We ran GGA-PBEsol on monoclinic (P21/c) ZrO2 with Ce on 6.25% of the cation sites (clamped to the polar phase's (001) plane at +3% biaxial strain, in its own lowest orientation, one quasi-random Zr30Ce2O64 cell) (remark: not checked against measurements) and found that its mean static dielectric constant at fixed strain is 21.8, its static permittivity normal to the film at fixed strain, with its long axis in the film's plane and its twofold axis in the film's plane is 24.0, its mean optical dielectric constant is 5.42, its smallest principal component of the clamped static dielectric tensor is 18.7, its median principal value of the static relative permittivity tensor, constant strain is 22.7 and its largest principal static dielectric constant at fixed strain is 24.0. We ran GGA-PBEsol on an anatase cell of 8 TiO<sub>2</sub> units in which barium replaces 1 of the titanium atoms and fluorine replaces 2 of the oxygen atoms (lowest-energy configuration found, relaxed to zero stress, space group P-42m, parent anatase axes with a ≤ b, single domain at 0 K and constant strain) (remark: the same calculation in r2SCAN+rVV10 missed its lab check) and found that its average static dielectric constant is 42.7, its static dielectric tensor component ε<sub>aa</sub> is 51.4, its static relative permittivity along the b axis is 51.4 and its static dielectric tensor component ε<sub>cc</sub> is 25.3.